Simulation summary

MACE-MPA-0 (machine-learned potential) predicts that Au₂Cu₂SnBi [I4mm] has a V/N of 19.9 A^3/atom.
HISS gives MnNi₄ [I4/m] (remark: doubtful: it relaxed to a cell whose proportions differ from the given one's by over 8%) a theoretical electronic band gap of 0.00 eV.